DFT results

crystal	space group	theory	remark	highest optical phonon frequency at Γ [1/cm]
tetragonal In3Sn	I4/mmm	DFT-r2SCAN	without LO-TO splitting	103